{"compound": "gas-phase adduct of RhCl(PF3)2 with CH3CH2I preceding oxidative addition to form Rh(C2H5)ClI(PF3)2", "system": "singlet", "method": "ωB97X-D3(BJ)", "C-I distance (bond that the reaction breaks) [Å]": 2.13, "C-I Mayer bond order (bond that the reaction breaks)": 0.99, "Rh-C distance (bond that the reaction forms) [Å]": 3.79, "Rh-C Mayer bond order (bond that the reaction forms)": 0.00, "Rh-I distance (bond that the reaction forms) [Å]": 2.65, "Rh-I Mayer bond order (bond that the reaction forms)": 0.55}
{"compound": "abstraction reaction SiH2I2 + CH3 → SiH2I + CH3I in the gas phase", "method": "ωB97X-D3(BJ)", "C-I distance (new bond in the second product) [Å]": 2.12, "C-I Mayer bond order (new bond in the second product)": 1.05, "Hirshfeld charge on the C in the second product [e]": -0.12}